First-principles data

Ti2Hf2CN3 (space group Imm2) by DFT-HSE06 → calculated bandgap 0.0 eV
AuIn2SbTe2 (space group I-4m2), on the lattice of AgIn2SbTe2 by CAM-B3LYP → calculated bandgap 2.0 eV
ordered CuIn0.5Al0.5S2 (space group I-42m, tetragonal) by HSE12s → calculated bandgap 2.1 eV
InAlSe2 (space group C2/m), on the lattice of InAlS2 by DFT-HSE06 → calculated bandgap 0.0 eV